With r²SCAN+U+rVV10 shifted to the HSE06 gap, we obtain for C2H7FeO8P (space group P21/c) a photon energy at which the direct absorption coefficient reaches 1 μm⁻¹ of 5.66 eV, a theoretical onset energy in excess of the band gap Eg of 1.59 eV, a photon energy at which the direct absorption coefficient reaches 10 μm⁻¹ of 6.68 eV, an α_dir(589 nm) of 0.00 per μm and an ideal solar cell efficiency for a 0.5 μm thick absorber with direct absorption only of 0.0 %.
With r2SCAN, we obtain for Ag14AuTe (space group Amm2) a formation energy per atom of 0.03 eV atom⁻¹.
Calculations on Hg2TlKF8 (space group P2/m) with r2SCAN yield an energy above hull (E_hull) of 32 meV per atom, an atomization energy per atom of 2.89 eV atom⁻¹, a calculated density of 7.17 g/cc and a formation energy E_f calculated with spin–orbit coupling (SOC) of -1.963 eV atom⁻¹.
With r²SCAN+rVV10, we obtain for C2H10F10N2Np2 (space group C2/c) a total magnetic moment per atom of 0.12 Bohr magnetons per atom.
Calculations on PtFe2 (space group I41/amd) with r2SCAN yield a theoretical band-gap energy (incl. SOC) of 0.00 eV.
With r2SCAN, we obtain for NiPTe (space group Pmn21) an imaginary part of the interband dielectric function at 3 eV of 17 and an imaginary part of the interband dielectric function at 5 eV of 8.0.
Calculations on Co3Mg2Sb (space group R-3m) with r2SCAN yield an average volume per atom of 15.3 Å3/atom.
Calculations on ZnCr2Se4O12 (space group Pc) with r²SCAN+U yield a formation energy per atom of -1.39 eV atom⁻¹.
With r2SCAN, we obtain for Ga2PtPdCa (space group I-4m2) a shortest Pd–Ga bond length of 2.50 Å, a shortest Pt–Ga bond length of 2.50 Å and a shortest Ca–Ga bond length of 3.22 Å.
Calculations on Pd3YAs2 (space group P-3m1) with r2SCAN yield a mean Bader charge on yttrium atoms of 1.79 e, a mean Bader charge on palladium atoms of -0.26 e and a mean Bader charge on arsenic atoms of -0.51 e.
Calculations on NbCu2NdBa2O8 (space group P4/mmm) with r2SCAN yield a total mag. moment w/o 4f contribution of 0.00 μB per formula unit.
Calculations on SnGa2In8 (space group C2/m) with r2SCAN yield a free-carrier plasma energy without interband screening of 7.51 eV, a lowest bare plasma energy over all polarisations of 7.23 eV, a ħω of the lowest plasmon of 11.59 eV, a plasmonic FOM (−Re ε/Im ε) at 633 nm of 2.2, an αs (opaque sample) of 11 % and a luminous transmittance T_lum for a 10 nm thin film of 13 %.